First-principles data

crystal; system; method; remark; log10 of the uptake rate on Ru(0001) over that on SiOCH (250 °C); log10 of the uptake rate on Ru(0001) over that on SiOCH (350 °C)
adsorbate-free Ru(0001) against model SiOCH (methylated a-SiO2, 2.8 Si-bound CH3 and 1.4 OH per square nanometre); "initial uptake of bis(ethylcyclopentadienyl)ruthenium after the inhibitor diethyl sulfide (100 Pa; a full layer wherever it stays), P_prec = 10 Pa"; transition-state theory on optB88-vdW//r2SCAN+rVV10 (no better than guessing on published processes); "r2SCAN+rVV10 missed its lab check on sticking probabilities; first steps on ideal surfaces, not a film's selectivity; one patch of a glass that a learned potential made; the slab may have a lower form; this approach missed its lab check on selectivity; uptake on Ru(0001) is rough; uptake on SiOCH may be too high"; 6.8; 4.9